{"compound": "ZrNb3O8", "space_group": "P2/m", "method": "GGA-PBEsol", "calculated band gap [eV]": 0.0}
{"compound": "ZrWSi", "space_group": "Ima2", "method": "GGA-PBEsol", "calculated band gap [eV]": 0.0}
{"compound": "HfZrSn2S8", "space_group": "Pm", "system": "-2% isotropic strain within the (001) plane", "method": "HSE06+D3(BJ)-ATM", "calculated band gap [eV]": 1.6}
{"compound": "TaMo5", "space_group": "P2/m", "method": "PW91", "calculated band gap [eV]": 0.0}
{"compound": "LuScTi2O7", "space_group": "C2", "method": "r²SCAN", "calculated band gap [eV]": 4.1}
{"compound": "ScZnAlC2", "space_group": "P-4m2", "method": "GGA-PBE", "calculated band gap [eV]": 0.6}
{"compound": "HgZn3SeSTe2", "space_group": "Cm", "method": "GGA-PBE", "calculated band gap [eV]": 0.3}
{"compound": "cubic CdTe", "method": "PBE0@PBE", "calculated band gap [eV]": 1.9, "experiment": "band gap 1.5 eV (sphalerite, at Γ)"}
{"compound": "GeSb2Te4", "system": "two-dimensional crystal", "method": "DFT-LDA", "calculated band gap [eV]": 0.3}
{"compound": "CaFCl", "space_group": "P6_3/mmc", "system": "ε_biax = +2% in the (11-20) plane, all other strains zero", "method": "HSE06@PBE", "calculated band gap [eV]": 7.0}
{"compound": "Cs2PdAs2", "space_group": "Cmcm", "method": "GGA-PBEsol", "calculated band gap [eV]": 0.8}
{"compound": "Al4Te2SeS", "space_group": "P3m1", "system": "pressure: 0.5 GPa", "method": "GW (G₀W₀@PBE)", "calculated band gap [eV]": 1.5}
{"compound": "LiCl", "space_group": "Fm-3m", "system": "in the LiBr lattice", "method": "PBE0@PBE", "calculated band gap [eV]": 7.5, "experiment": "unstrained LiCl (rock salt, Fm-3m): band gap 9.4 eV (mostly low-temperature values)"}
{"compound": "Cu2NiAg", "space_group": "R3m", "method": "r²SCAN", "calculated band gap [eV]": 0.0}
{"compound": "AlB7N8", "space_group": "P-6m2", "method": "HSE06+D3(BJ)", "calculated band gap [eV]": 4.0}
{"compound": "Ge2SnTiO6", "space_group": "P4/mmm", "method": "AM05", "calculated band gap [eV]": 1.4}
{"compound": "HgGa2", "space_group": "I4/mcm", "system": "in the AuGa2 lattice", "method": "GGA-PBE", "calculated band gap [eV]": 0.0}
{"compound": "AlCu", "space_group": "P-1", "system": "ε_[001] = -1%, uniaxial", "method": "r²SCAN", "calculated band gap [eV]": 0.0, "experiment": "unstrained AlCu (body-centered orthorhombic): band gap 0 eV (metallic, no gap)"}
{"compound": "WPb2", "space_group": "P6_222", "system": "+2% isotropic strain within the (0001) plane", "method": "DFT-LDA", "calculated band gap [eV]": 0.0}
{"compound": "rutile HfO2", "method": "HSE", "calculated band gap [eV]": 5.6, "experiment": "HfO2 (phase not stated): band gap 6.0 eV (gate oxide)"}
{"compound": "Fe3Co2Pt", "space_group": "Imma", "system": "-0.5% isotropic strain within the (001) plane", "method": "GGA-PBE", "calculated band gap [eV]": 0.0}
{"compound": "Pb2ZrSnO6", "space_group": "P4/mmm", "method": "HSE06@PBE", "calculated band gap [eV]": 3.5}
{"compound": "TaWMo2Se8", "space_group": "Cm", "system": "+2.25% uniaxial strain along [010], other dimensions held", "method": "DFT-LDA", "calculated band gap [eV]": 0.0}
{"compound": "RuRhAl", "space_group": "Pmmm", "method": "WC", "calculated band gap [eV]": 0.0}